DFT results

According to DD-r2SCANH with spin-orbit coupling, Al2TeS2 [I41md] has a computed band gap E_g of 4.09 eV. According to DFT (r2SCAN), Zr5S2 [C2/c] has a computed band gap E_g of 0.00 eV.